First-principles data

YSc2In2N5 (Amm2) / DFT-LDA (remark: doubtful: it includes the strain energy of another functional's geometry) / total energy with respect to the I4mm-ordered phase: -0.700 meV per atom
triclinic Li$_{5}$Fe$_{2}$Ni$_{3}$O$_{10}$ (P$\bar{1}$, #2) / PBE+U / largest local magnetic moment (spin contribution): 3.810 μ_B
trigonal InGaAlSb$_{3}$ (P3m1, #156), +1% biaxial strain in the (0001) plane / PET-OMat-S (machine-learned potential) / lowest zone-centre optic mode frequency (negative when imaginary): 33.09 1/cm
SnGe (F-43m), at 4 GPa / PET-OMAD-S (machine-learned potential) / mean atomic volume: 26.6 Å³ per atom